Computed values

With harmonic transition-state theory on RPBE//rev-vdW-DF2, we obtain for the reaction RuO(dmbd)* → Ru(dmbd)* + O* on Ru(10-11) (dmbd: 2,3-dimethylbutadiene) a log10(k_f/s⁻¹) at 200 °C of 12.4, a log10(k_f/s⁻¹) at 300 °C of 12.4, a log10(k_f/s⁻¹) at 400 °C of 12.5 and a lg(k_rev/s⁻¹) at 300 °C, site-normalised, unit coverages of 9.5.